Task: estimate the rev-vdW-DF2 result for loss of a C atom from CCO* to the Rh(100) surface, leaving CO* + C* (remark: this method missed its lab check).
Answer: forward activation barrier from the adsorbed reactant 0.42 eV

Q: What does optB88-vdW//rev-vdW-DF2 give for CHCHCHCC* dissociation to CCHCHCC* + H* at the (100) surface of iridium (remark: the same calculation in rev-vdW-DF2 missed its lab check)?
A: The forward activation barrier from the adsorbed reactant is 1.17 eV.

Task: estimate the rev-vdW-DF2 result for the reaction CH3CHO* → CH3CO* + H* on Al/Ru-terminated RuAl(110) (remark: this method missed its lab check).
Answer: forward activation barrier from the adsorbed reactant 0.00 eV and ETS − E(gas-phase reactant) -1.54 eV

Q: What does RPBE//rev-vdW-DF2 give for the surface reaction CH3C(CH)CH2* → CH3C(CH)CH* + H* over θ-CuAl2(101) (Al/Cu termination) (remark: the surface itself rearranges)?
A: The forward activation barrier from the adsorbed reactant is 1.33 eV.